1. α-quartz SiO2 (space group P3221), Mg on Si's site next to N on O's site, charge +1, spin 1, about C1 symmetry, nucleus: O with 1 Si at 1.57 Å and 1 Mg at 1.84 Å, 2.86 Å from the atom with the most spin: r2SCAN on HSE06 geometries (remark: in a test radical the isotropic part was over 25% off the all-electron value) isotropic ¹⁷O hyperfine coupling a -2.00 MHz, axial ¹⁷O hyperfine coupling b (A∥ = a + 2b) -2.08 MHz
2. hafnon (HfSiO4), silicon vacancy, charge 0, spin 1, about C1 symmetry, nucleus: O with 2 Hf at 1.97 Å, 2.38 Å from the atom with the most spin: r2SCAN on HSE06 geometries (remark: a lower, rearranged state exists; the state is in doubt; in a test radical the isotropic part was over 25% off the all-electron value) isotropic ¹⁷O hyperfine coupling a -12.4 MHz, axial ¹⁷O hyperfine coupling b (A∥ = a + 2b) -6.27 MHz
3. baddeleyite-type HfO2, nitrogen-on-oxygen substitution paired with an aluminum-on-hafnium substitution, charge +3, spin 1/2, on the O site with 3 Hf at a mean 2.08 Å, about C1 symmetry, nucleus: O with 1 Al at 1.85 Å and 3 Hf at 2.19 to 2.26 Å, 2.61 Å from the atom with the most spin: PBEsol on HSE06 geometries isotropic ¹⁷O hyperfine coupling a -1.62 MHz, axial ¹⁷O hyperfine coupling b (A∥ = a + 2b) -2.39 MHz, quadrupole coupling eQVzz/h of ¹⁷O 1.01 MHz, net spin on the atom (in its Voronoi cell) 0.014 electrons
4. alpha-Al2O3, aluminum vacancy paired with a germanium-on-aluminum substitution, charge +1, spin 3/2, about C3 symmetry, nucleus: O with 4 Al at 1.86 to 2.04 Å, 2.28 Å from the atom with the most spin, mean of 3 alike: HSE06 (remark: a state with opposed spins is lower; the ground state is unsure) isotropic ¹⁷O hyperfine coupling a -11.6 MHz, axial ¹⁷O hyperfine coupling b (A∥ = a + 2b) -8.66 MHz, quadrupole coupling eQVzz/h of ¹⁷O 3.41 MHz, field-gradient asymmetry η 0.78, net spin on the atom (in its Voronoi cell) 0.149 electrons, net s spin on the atom (in its PAW sphere) 0.005 electrons
5. monoclinic ZrO2 (space group P21/c), vacancy of O next to interstitial H, charge -2, spin 1/2, on the O site with 4 Zr at a mean 2.21 Å, about C1 symmetry, nucleus: O with 4 Zr at 2.10 to 2.31 Å and 1 H at 2.27 Å, 4.05 Å from the atom with the most spin: PBEsol on HSE06 geometries isotropic ¹⁷O hyperfine coupling a -1.32 MHz, axial ¹⁷O hyperfine coupling b (A∥ = a + 2b) -2.07 MHz, net spin on the atom (in its Voronoi cell) 0.029 electrons
6. InGaZnO4 (space group P2/m), F on O's site next to Li on Zn's site, Ga and Zn ordered in rows, charge +1, spin 1/2, on the O site with 3 In and 1 Zn at a mean 2.12 Å, about Cs symmetry, nucleus: O with 2 Ga at 1.91 to 2.09 Å and 2 Zn at 1.98 to 2.02 Å, 2.69 Å from the atom with the most spin, mean of 2 alike: r2SCAN on HSE06 geometries (remark: in a test radical the isotropic part was over 25% off the all-electron value) isotropic ¹⁷O hyperfine coupling a -3.86 MHz, axial ¹⁷O hyperfine coupling b (A∥ = a + 2b) -7.54 MHz
7. beta-Ga2O3 (space group C2/m), oxygen vacancy paired with a gallium vacancy, charge 0, spin 1/2, on the Ga site with 4 O at a mean 1.84 Å and the O site with 3 Ga at a mean 1.91 Å, about Cs symmetry, nucleus: O with 2 Ga at 1.96 to 1.98 Å, with the most spin: DD-PBE0 on HSE06 geometries isotropic ¹⁷O hyperfine coupling a -49.4 MHz, axial ¹⁷O hyperfine coupling b (A∥ = a + 2b) -136 MHz, quadrupole coupling eQVzz/h of ¹⁷O -14.7 MHz, net spin on the atom (in its Voronoi cell) 0.937 electrons
8. alpha-quartz GeO2, germanium vacancy, charge -3, spin 1/2, about C1 symmetry, nucleus: O with 2 Ge at 1.73 to 1.89 Å, part of the defect, 3.89 Å from the atom with the most spin: HSE06 (remark: this charge is never the stable one) isotropic ¹⁷O hyperfine coupling a 0.02 MHz, axial ¹⁷O hyperfine coupling b (A∥ = a + 2b) -0.16 MHz, quadrupole coupling eQVzz/h of ¹⁷O -6.17 MHz, field-gradient asymmetry η 0.84, net spin on the atom (in its Voronoi cell) 0.000 electrons